Computed values

At the r2SCAN level, the (011) facet of calcium plumbate (Ca2PbO4) (Pbam, orthorhombic) shows a surface energy σ of 1.2 J m⁻².
According to r2SCAN+rVV10, AgSn2As3 (Cc) has a G of 23 GPa and a Young modulus of 60 GPa.
At the r2SCAN+rVV10 level, Ca3Au2Bi2 (Immm, orthorhombic) shows a calculated band gap E_g of 0.0 eV.
According to Boltzmann equation in r2SCAN+U, iron cobaltite (Co2FeO4) (Imma, orthorhombic) has a r2SCAN+U average phonon linewidth-to-frequency ratio at 300 K of 0.9 %.